DFT results

The (001) surface plane of tetragonal PdAu2 intermetallic in I4/mmm, tetragonal (18.1 Å film) was studied in PBEsol, where its WF equals 5.36 eV.

Within PBEsol, the hexagonal HfNbCN (11-20) surface in P-6m2, hexagonal (7.4 Å film) is found to have a WF of 3.17 eV.

Within revPBE, the (110) surface plane of cubic PtInGa intermetallic in F-43m, cubic (8.7 Å film) is found to have a WF of 4.02 eV.

Within r²SCAN, the (10-10) surface of V2AlC MAX phase in P63/mmc (12.5 Å film) is found to have a WF of 3.89 eV.